Computed values

an extra In atom in amorphous Ti42Si8N50, relaxed from the largest voids, mean over sites by DFT (r2SCAN) (remark: a learned potential made the glass) => Bader partial charge of indium at the transition state of the lowest-activation-energy hop 0.75 e, Bader volume of In at the transition state of the easiest hop 19.5 Å3, In magmom at the transition state of the easiest hop 0 μ_B, nearest-neighbour distance of In at the saddle point of the lowest-barrier hop 2.20 Å
zincblende indium monophosphide, Mg_In–Va_P, charge 0, atom: In with 3 P at 2.60 to 2.66 Å and 1 In at 3.23 Å, 2.1 Å from the defect by DFT (r2SCAN) (remark: the vacancy's electrons may be shared out unevenly) => net Bader charge on In in the ground state 0.53 e, shift in the QTAIM atomic charge of In from its value in the defect-free crystal -0.29 e
ZrB2 (P6/mmm), In on B's site by DFT (r2SCAN) => q_Bader(In) -0.54 e, magnetic moment on the In atom 0 μ_B, relaxation volume 18.9 Å3, minimum In-B distance 2.11 Å, minimum In-Zr distance 2.68 Å
MoP (P-6m2), In migration by the interstitial mechanism by DFT (r2SCAN) => Bader charge on In in the most stable configuration 0.17 e, magnetic moment of In in the lowest-energy state 0 μ_B, relaxation volume Ω_rel of the lowest-energy state 26.7 Å3, closest In-P contact in the lowest-energy structure 2.53 Å, closest In-Mo contact in the lowest-energy structure 2.59 Å